Crystal & Symmetry & Case & Method & Remark & Activation energy of diffusion at a fixed vacancy concentration [eV] \\
\hline
cubic niobium carbide (NbC) & Fm-3m & Sn diffusion via vacancies, occupying the Nb lattice site, associated with a missing Nb atom & RPBE on r2SCAN geometries & the same calculation in r2SCAN missed its lab check; the ideal crystal is unstable in this method; an upper bound & 4.56 \\
Ni2Si & Pnma & V migration by the vacancy mechanism, on Ni's site, paired with a vacancy of Ni, axes b < a < c & PBEsol on r2SCAN geometries & the same calculation in r2SCAN missed its lab check & 1.44 \\
orthorhombic rhodium silicide (RhSi) & Pnma & Co diffusion via vacancies, replacing silicon, paired with a silicon vacancy, b the shortest and c the longest axis & optB86b-vdW on r2SCAN geometries & the same calculation in r2SCAN missed its lab check & 0.38 \\
hexagonal molybdenum phosphide (MoP) & P-6m2 & Pt diffusion via vacancies, occupying the P lattice site, associated with a missing P atom & RPBE on r2SCAN geometries & the same calculation in r2SCAN missed its lab check & 1.45 \\
hexagonal tantalum nitride (TaN) & P-62m & Ir diffusion via vacancies, occupying the Ta lattice site, associated with a missing Ta atom & RPBE on r2SCAN geometries & the same calculation in r2SCAN missed its lab check; may not be converged with the cell's size & 3.13 \\
cubic Ru-Ti compound RuTi & Pm-3m & Re diffusion via vacancies, occupying the Ti lattice site, associated with a missing Ti atom & PBEsol on r2SCAN geometries & the same calculation in r2SCAN missed its lab check; may not be converged with the cell's size & 3.52 \\
Mo2C & Pbcn & Bi migration by the vacancy mechanism, on Mo's site, paired with a vacancy of Mo, axes a < c < b & PBEsol on r2SCAN geometries & the same calculation in r2SCAN missed its lab check & 2.12 \\
HfC & Fm-3m & Mg migration by the vacancy mechanism, on Hf's site, paired with a vacancy of Hf & RPBE on r2SCAN geometries & the same calculation in r2SCAN missed its lab check; a lower path may be missing & 3.28 \\
cubic Os-Al compound OsAl & Pm-3m & Hf diffusion via vacancies, occupying the Al lattice site, associated with a missing Al atom & PBEsol on r2SCAN geometries & the same calculation in r2SCAN missed its lab check & 4.10 \\
TaB2 & P6/mmm & Li migration by the vacancy mechanism, on Ta's site, paired with a vacancy of Ta & RPBE on r2SCAN geometries & the same calculation in r2SCAN missed its lab check & 5.88 \\
tetragonal Ru-Al compound Ru2Al3 & I4/mmm & Cr diffusion via vacancies, occupying the Al lattice site, associated with a missing Al atom & PBEsol on r2SCAN geometries & the same calculation in r2SCAN missed its lab check; an upper bound & 0.60 \\
cubic tantalum carbide (TaC) & Fm-3m & La diffusion via vacancies, occupying the Ta lattice site, associated with a missing Ta atom & optB86b-vdW on r2SCAN geometries & the same calculation in r2SCAN missed its lab check & 5.02 \\